Calculated properties

Co on Ti's site in anatase TiO2 [I41/amd] (charge -1, spin 2, about Cs symmetry) was studied in PBEsol on HSE06 geometries, where its net spin on all the Co atoms equals 2.90 electrons, its net spin on all the O atoms equals 0.94 electrons and its net spin on all the Ti atoms equals 0.16 electrons.
A Ru atom (in O4Ru; bonded to 4 O) of reacted RuO4 (inserted into a surface Si-Si bond) on adsorbate-free Si(100) with buckled Si-Si dimers in a p(2×2) arrangement (θ = 0.85 nm⁻²) was studied in r2SCAN on r2SCAN+rVV10 geometries (remark: other products may be lower; less sure, as electrons probably drifted into a level that the hole pulls down), where its Bader charge of Ru (with the core hole, counting its charge) equals 0.79 e, its local spin moment of Ru (with the core hole) equals 0.59 μB and its adsorbate's gain of Bader electrons with the core hole (which overstates the charge transfer) equals 0.91.
Mg on In's site at the In core of the 30° Shockley partial in InP [F-43m] (Burgers vector 1/6⟨112⟩, line along ⟨110⟩, glide plane (111), core structure: glide set, with its core atoms paired along the line, one defect per 16.7 Å of line) was studied in r²SCAN (remark: not checked against measurements; includes the potential of a charged line, which depends on the cell), where its transition level above the bulk valence band (+1/-1, at the core) equals 0.87 eV.
Within DD-PBE0 on HSE06 geometries, Ga on Al's site next to Y on Al's site in α-Al2O3 [R-3c] (charge -1, spin 1/2, about C1 symmetry) (remark: this charge is never the stable one) is found to have a net spin on all the Al atoms of 0.03 electrons, a net spin on all the Ga atoms of 0.42 electrons, a net spin on all the O atoms of 0.48 electrons and a net spin on all the Y atoms of 0.07 electrons.
Within GGA-PBEsol, antipolar orthorhombic (Pbca) ZrO2 with Nd on 6.25% of the cation sites and compensating vacancies on 1.56% of the O sites (clamped to the polar phase's (111) plane at 0% biaxial strain, in its own lowest orientation, one quasi-random Zr30Nd2O63 cell) (remark: not checked against measurements) is found to have a shortest edge of the pseudocubic cell of 5.052 Å, a middle edge of the pseudocubic cell of 5.107 Å and a longest edge of the pseudocubic cell of 5.270 Å.
A nearest-neighbor Ta_Sn–Zn_Sn pair in rutile O2Sn (charge +1, spin 1, about C1 symmetry, nucleus: O with 2 Sn at 2.19 to 2.21 Å and 1 Zn at 2.22 Å, 2.88 Å from the atom with the most spin) was studied in r2SCAN on HSE06 geometries (remark: in a test radical the isotropic part was over 25% off the all-electron value), where its isotropic ¹⁷O hyperfine coupling a equals -48.1 MHz and its axial ¹⁷O hyperfine coupling b (A∥ = a + 2b) equals -59.2 MHz.
the reaction Al(CH3CH(CH2)CH3)2(acac)* → Al(CH3CH(CH2)CH3)(acac)* + CH3CH(CH2)CH3* on Al/Cu-terminated θ-CuAl2(101) (acac: acetylacetonate) was studied in rev-vdW-DF2 (remark: this method missed its lab check), where its activation barrier from the adsorbed reactant equals 0.47 eV and its energy of the transition state relative to the gas-phase reactant equals -0.74 eV.
Within r²SCAN, Ge solute occupying a host-atom site in the Σ5 (210)/[001] symmetric tilt GB of fcc Cu (one Ge per 0.14 nm² of grain boundary, 0 K tensile test along the boundary normal without Poisson contraction, 30-site bicrystal, smallest width 3.6 Å, boundary separation 12 Å, strain referenced to the pristine bicrystal length, tensile positive) is found to have a normal stress (at 18% strain) of 10.6 GPa.
Within HSE, Li on Ga's site next to Ti on Ga's site in β-Ga2O3 [C2/m] (charge +1, spin 1, on the Ga site with 4 O at a mean 1.84 Å and the Ga site with 6 O at a mean 2.00 Å, about C1 symmetry, nucleus: O with 2 Ga at 1.89 to 2.01 Å and 1 Li at 1.93 Å, with the most spin) is found to have a principal ¹⁷O hyperfine value (smallest in size) of 31.8 MHz, a principal ¹⁷O hyperfine value (middle in size) of 33.0 MHz, a principal ¹⁷O hyperfine value (largest in size) of -156 MHz and a core-polarization part of the isotropic ¹⁷O hyperfine coupling of 53.6 MHz.
Within HSE06 at r2SCAN's lattice, a nearest-neighbor Al_Si–V_O pair in sinoite (N2OSi2) (charge -1, C1 symmetry, local vibrational mode: the 2nd highest of 2, mostly of atoms other than the defect's Al, in a phonon gap) (remark: its lab check passed, but had no case like this) is found to have a harmonic wavenumber of 857 cm-1.
Within r2SCAN with semicore states, an O atom (bonded to 3 In and 1 Ga at 2.04 to 2.29 Å) in indium gallium oxide (amorphous, 3 In per 1 Ga) (pristine structure from quench run 7) (remark: such values missed their lab check; a learned potential made the glass) is found to have a quadrupole coupling C_Q of ¹⁷O of 3.61 MHz.
Within PBE0-D3(BJ) on a saddle from the learned potential OrbMol-v2, the gas-phase reaction HfCp2Cl2 + Si(NH2)4 → Hf(NHSi(NH2)3)Cp2Cl + HCl (second reactant: a molecular model of an amino group; surface modeled: silicon nitride) (remark: not checked against measurements; DFT didn't confirm this saddle) is found to have a transition-state electronic energy relative to the separated reactants (singlet path) of 34.0 kJ/mol.
An O atom (bonded to 1 Al at 1.78 Å and 2 Ga at 1.85 to 2.26 Å; 2.3 Å from the defect's centre; 0.2 Å into the amorphous Al2O3 from the interface) at a Ga dangling bond (backed by two As and one O) (charge -1; 0.2 Å into the GaAs from the interface) in a stack of Al2O3/GaAs(001) stack (Ga-terminated substrate) was studied in PBEsol ΔSCF on HSE06 geometries (remark: atoms' shifts narrowly missed their lab check; one small model of the interface; includes a wider rearrangement of the stack), where its core-level O 1s binding-energy shift (relative to the mean line inside the amorphous Al2O3 without the defect) equals -1.78 eV, its initial-state part of the O 1s shift (relative to the mean line inside the amorphous Al2O3 without the defect) equals -0.47 eV and its final-state (screening) part of the O 1s shift (relative to the mean line inside the amorphous Al2O3 without the defect) equals -1.31 eV.
an O vacancy with added S near the interface of amorphous HfO2 on amorphous In2O3 (2.4 Å into the amorphous In2O3 from interface 1) was studied in HISS (remark: one site in one model; one charge is only metastable; includes a wider rearrangement of the stack; the same calculation in HSE06 missed its lab check), where its transition level above valence band of amorphous In2O3 (+4/+3) equals 3.96 eV.
Within optB86b-vdW on r2SCAN geometries, Fe on Si's site in CoSi2 [Fm-3m] (rich limits set by the pure elements or spontaneous vacancies, ignoring other compounds) (remark: not checked against measurements) is found to have a solution energy (Co-rich, Fe from bulk Fe) of 0.20 eV and a solution energy (Si-rich, Fe from bulk Fe) of 0.87 eV.
Within harmonic transition-state theory on optB88-vdW//rev-vdW-DF2, N2H4(ad) → 2 NH2(ad) on Mo(110) (N(CH3)2 precoverage: 4.5 nm⁻²) (1.12 nm² surface supercell) (remark: the same calculation in rev-vdW-DF2 missed its lab check on clean surfaces' barriers; the barrier may be too high, as the path starts above the reactants' lowest state; the layer rearranges into a higher form than its reference, and a lower one may exist; any barrier to entering the layer is left out) is found to have a log10 of the reaction probability per collision from the gas (300 °C, if the layer doesn't block it) of -4.3.